[r2SCAN+U] rhombohedral MnMgLi₂Br₆ [R3, #146]: energy offset ΔE to the next same-spin valence band = 0.00 eV
[r2SCAN+rVV10] monoclinic C₄H₂₀MnN₄Te₂ [C2/c, #15]: energy offset ΔE to the next same-spin valence band = 0.22 eV
[r2SCAN+rVV10] monoclinic MnTlRbSe₂ [C2/m, #12]: energy offset ΔE to the next same-spin valence band = 0.01 eV
[r²SCAN] tetragonal EuCmV₂O₈ [I4̄m2, #119]: energy offset ΔE to the next same-spin valence band = 0.00 eV
[r²SCAN] monoclinic WCuO₄ [P2₁/c, #14]: energy offset ΔE to the next same-spin valence band = 0.00 eV
[r2SCAN+U] CaCoO3 [P-1]: energy offset ΔE to the next same-spin valence band = 0.04 eV
[r²SCAN] monoclinic PuCe₂Ca₃P₆ [C2/m, #12]: energy offset ΔE to the next same-spin valence band = 0.12 eV
[r2SCAN+U] monoclinic OsNi₂Li₃O₆ [C2/m, #12]: energy offset ΔE to the next same-spin valence band = 0.00 eV
[r2SCAN+U] monoclinic Co₃TiP₄O₁₆ [Pm, #6]: energy offset ΔE to the next same-spin valence band = 0.26 eV
[r²SCAN] triclinic PuNiAcS₄ [P1̄, #2]: energy offset ΔE to the next same-spin valence band = 0.16 eV
[r2SCAN+U] rhombohedral Ni₇Sr₉O₂₁ [R3̄c, #167]: energy offset ΔE to the next same-spin valence band = 0.00 eV
[r2SCAN+U] monoclinic GaInFeF₆ [C2, #5]: energy offset ΔE to the next same-spin valence band = 0.77 eV, energy spacing ΔE between the α- and β-spin valence-band tops = 0.68 eV
[r2SCAN+U] monoclinic WScCa₂O₆ [C2/m, #12]: energy offset ΔE to the next same-spin valence band = 2.30 eV
[r2SCAN+U] RaCoO3 [P63/mmc]: energy offset ΔE to the next same-spin valence band = 0.25 eV
[r2SCAN+U] TlPb2CeBr8 [P2/m]: energy offset ΔE to the next same-spin valence band = 0.40 eV, energy spacing ΔE between the α- and β-spin valence-band tops = 0.41 eV
[r²SCAN] monoclinic OsTiLi₄O₆ [C2, #5]: energy offset ΔE to the next same-spin valence band = 0.31 eV